Crystal  Space group  System  Theory  Remark  Result
Hg2Pb3Se5  R3m  -  PET-OMAD-S (machine-learned potential)  without LO-TO splitting  highest zone-center phonon frequency 176 cm-1
ZnTe  P6_422  (11-20) biaxial strain, ε = -1.2%  r2SCAN  -  lowest optical phonon at the zone centre (negative if imaginary) 51.50 cm⁻¹
Ga3Ru2La  P6/mmm  -  PBEsol  -  phonon-limited resistivity at 300 K 39.7 μΩ cm
CuSeO3  P-1  -  r2SCAN+D3(BJ)  not the ground state  lattice constant b 5.416 Å; lattice constant c 7.020 Å; density 4.598 g/cm³; mean distance to the nearest neighbour 1.756 Å; shortest distance from O to its first shell of neighbours 1.680 Å; longest distance from O to its first shell of neighbours 1.970 Å
Ga3Al3P4Bi2  Pmm2  -  r2SCAN  -  formation energy -0.35 eV/atom
Al2In3PSb4  R3m  (0001) biaxial strain, ε = +2%  r2SCAN  -  lowest optical phonon at the zone centre (negative if imaginary) 29.31 cm⁻¹
Ga3RuZn2  R-3m  -  PET-OMat-S (machine-learned potential)  -  formation energy -0.04 eV/atom
Zr6Si2Al  P-62m  -  SCAN  -  density of states within about 0.2 eV of the Fermi level 1.064 states/eV per atom
CdAg2SiS2Se2  Fmm2  -  r2SCAN  without LO-TO splitting  highest zone-center phonon frequency 468 cm-1
ZrCo2P2  I4/mmm  -  PBEsol  -  calculated band gap 0.00 eV
CuSrP  F-43m  -  GW (G₀W₀@r2SCAN)  -  calculated band gap 0.62 eV
K2TlAsI6  R3  -  SevenNet-l3i5 (machine-learned potential)  -  shear modulus (Hill average) 1.45 GPa; Young's modulus (Hill average) 3.95 GPa; elastic constant C11 7.65 GPa; elastic constant C12 5.21 GPa; elastic constant C13 3.47 GPa; elastic constant C33 5.57 GPa